Calculated properties

compound; case; functional; remark; shift of the vacuum level from the unmodified surface, relative to the potential deep in the slab [eV]
Ge(111), with one Cl on each top Ge atom, after adsorbing 7.2 O per nm²; 1.25 nm² cell; r²SCAN+rVV10; "a rebuilt layer, which a real surface needn't reach; this method missed its lab check on level shifts"; 0.14
4H polytype SiC(11-20), adsorbed H coverage 18.6 nm⁻² on the initially clean surface; 1.07 nm² surface cell; RPBE//r²SCAN+rVV10; "a rebuilt layer, which a real surface needn't reach; r2SCAN+rVV10 missed its lab check on level shifts"; -0.77
clean p(2×2)-reconstructed Si(100) surface with asymmetric (buckled) dimers after uptake of 6.8 N atoms/nm²; 1.18 nm² surface cell; r²SCAN+rVV10; "a rebuilt layer, which a real surface needn't reach; this method missed its lab check on level shifts"; 0.19
GaN (10-10) surface, bare before adsorption, with 6.1 × 10¹⁴ Cl atoms/cm² adsorbed; 0.99 nm² surface cell; HSE06//r²SCAN+rVV10; a rebuilt layer, which a real surface needn't reach; 1.39